Calculated properties

According to DFT-PBE, Cd4Se3Te (space group Pmm2) has a formation energy of -0.57 eV per atom. According to PW91, a TiNbGe₂(010) slab (space group Cmmm) (film thickness 4.7 Å) has a density of states within about 0.2 eV of the Fermi level of 0.692 states/eV per atom. According to HSE06@PBE, In2Al8P5As5 (space group Cm) has a calculated band gap of 1.84 eV. At the DFT-PBE level, a neutral missing O atom (v_O) (next to 2 Li, 1 Ni and 1 W) in Li₂NiW₂O₈ (space group P1̄) (26-atom supercell) (remark: doubtful: the moment doesn't fit the electron count, so bands are partly filled on this k-mesh) shows a net spin moment of the cell of 2.846 μB and a largest spin moment on one atom of 1.335 μB. At the PET-OMAD-S+D3(BJ) (machine-learned potential) level, a 2D form of Sb₂S₃ (antimony trisulfide) (space group C2/m) (number of layers: 3) shows a cleavage energy of 0.55 J/m². At the HSE03 level, a Li₃AgCl₃Br(100) slab (space group I4mm) (film thickness 10.3 Å) shows an ionization potential of 6.74 eV. At the PET-OMat-S (machine-learned potential) level, the (110) surface of B2 FeCo (space group Pm-3m) (4.0 Å film) shows a surface energy of 2.28 J/m². According to DFT-PBE, SnSi₅C₆ (space group P3m1) has a lattice constant a of 3.184 Å and a lattice constant c of 15.67 Å.